Calculated properties

compound; system; method; remark; core-level Ta 4f7/2 binding energy (from the Fermi level, calibrated to one measured line) [eV]; core-level Ta 4f7/2 binding-energy shift (relative to the substrate's own line) [eV]
clean Ta(110) surface; "surface Ta atom (bonded to H and 10 Ta, and to C of the adsorbate; 0.1 Å above the adsorbate-free surface's top heavy atom; one of 5 alike) beside reacted AlMe3 (split into C2H5Al (on Ta), H (on Ta) and CH3 (on Ta)), coverage 0.81 per nm²"; RPBE ΔSCF on r2SCAN+rVV10 geometries; "its lab check passed, but had no case like this; other products may be lower"; 22.00; 0.43